crystal	system	functional	remark	mean ICOHP of the intact back bonds to W before the modification (surface W bonded to 1 O of the added atoms) [eV]	mean ICOHP of the intact back bonds to W after the modification (surface W bonded to 1 O of the added atoms) [eV]
initially bare W(110), after adsorbing 28.3 O per nm²	0.85 nm² cell	r²SCAN+rVV10	a rebuilt layer, which a real surface needn't reach; from a provisional projection	-2.33	-2.24